Crystal, Space group, Case, Theory, out-of-plane strain normal to (001) [%]
tetragonal ordered Sr₀.₅Ca₀.₅RuO₃, "I4̄2m, #121", +1% biaxial strain in the (001) plane, DFT-PBEsol, -2.019